Calculated properties

Within r2SCAN meta-GGA, Li$_{4}$MgPd$_{4}$Al (Cmmm) is found to have a crystallographic density D$_{x}$ of 5.74 g/cm3, an energy above the convex hull of competing phases of 18 meV per atom, an energy of cohesion of 3.36 eV per atom and a density of states at the Fermi level of 0.25 per eV per atom.

Within r2SCAN meta-GGA, TiAlB$_{4}$ (P6/mmm) is found to have a net magnetic moment μ of 0.0 μB per atom.

Within r2SCAN meta-GGA, Ba$_{2}$SrGe$_{2}$O$_{7}$ (I4/mmm) is found to have a volume per atom of 13 Å³/atom.

Within r2SCAN meta-GGA, Hf$_{35}$TlSn$_{3}$GeC$_{28}$Sb$_{10}$ (R3) is found to have a crystallographic density D$_{x}$ of 10.07 g/cm3, an energy above the convex hull of competing phases of 25 meV per atom, an energy of cohesion of 7.00 eV per atom and a density of states at the Fermi level of 0.17 per eV per atom.

TlGa$_{3}$(BO$_{3}$)$_{4}$ (P2$_{1}$/c) was studied in r2SCAN+rVV10, where its theoretical band-gap energy equals 3.4 eV.

CdI2-type tin diselenide was studied in QSGW, where its smallest direct gap from quasiparticle self-consistent GW equals 2.25 eV. Experimentally, it has a smallest direct gap of 1.97 eV (CdI2 type, single crystal, 77 K, allowed direct transitions, optical absorption edge).

LiHg$_{2}$Cd$_{8}$RuS$_{12}$ (P1) was studied in HSE06 hybrid DFT, where its theoretical band-gap energy equals 1.4 eV.

Within r2SCAN meta-GGA, the (010) surface of TbNiGa4 (Cmcm) (no spin) is found to have an E$_{surf}$ of 1.2 J m⁻².

ScIr$_{3}$Sn$_{2}$ (P6/mmm) was studied in r2SCAN meta-GGA, where its shear modulus G equals 81 GPa and its Young modulus equals 210 GPa.

Within r2SCAN+rVV10, GeSi$_{15}$C$_{16}$ (Pm) is found to have a compression modulus of 227 GPa.

Sr$_{5}$In (Cmcm) was studied in r2SCAN meta-GGA, where its volume per atom equals 49 Å³/atom.

Within HSE06 hybrid DFT, TmSbO$_{4}$ (P$\bar{1}$) (remark: 4f levels left out) is found to have a theoretical E$_{g}$^dir of 4.36 eV and a theoretical fundamental gap including spin–orbit effects of 4.29 eV.